Q: What does SevenNet-0+D3(BJ) (machine-learned potential) give for AlIn4AsSb4 in Imm2?
A: The Hill shear modulus is 12.03 GPa, the Young's modulus (Voigt–Reuss–Hill average) is 33.14 GPa, the Hill-averaged Poisson ratio is 0.377, the Vickers hardness HV from an empirical formula is 1.817 GPa, the vL (polycrystal) is 3.377 km s⁻¹ and the polycrystalline transverse sound velocity is 1.499 km s⁻¹.

Q: What does HISS give for the (11-20) surface of Zn4HgSe2Te3 in R3m (6.3 Å thick layer)?
A: The calculated lowest direct bandgap is 2.610 eV.

Task: estimate the DFT (PBEsol) result for Hg4MgS2Se3 in Imm2 (remark: doubtful: it relaxed to a cell whose proportions differ from the given one's by over 8%).
Answer: V/N 27.0 Å3/atom

Q: What does PBEsol+DMFT give for Fe substituting for Co (site 1 of 3) in Co2Pt3Ni in P4/mmm (25% Fe)?
A: The largest long-lived d-shell local moment in the paramagnetic state is 2.681 μ_B and the max. d-shell μ_inst is 2.896 μ_B.

Task: estimate the DFT (PBEsol) result for Nb substituting for Zr in ZrTiZnGa in I-4m2 (1 in 8).
Answer: ΔE_sub 0.38 eV

Task: estimate the r²SCAN+SOC result for the point defect Ge_Ag^0 (site 1 of 2) in GaAg2GeTe4 in I-4 (supercell size: 32 atoms).
Answer: D(E) averaged from about 0.4 eV below to about 0.4 eV above EF 0.320 states/eV per atom

Task: estimate the PET-MAD-S 1.6 (machine-learned potential) result for Ag3CuGe4P4S4 in R3m.
Answer: K0 68 GPa

Task: estimate the DFT (r2SCAN) result for Tl3PO4 in P63.
Answer: E_f -1.72 eV/atom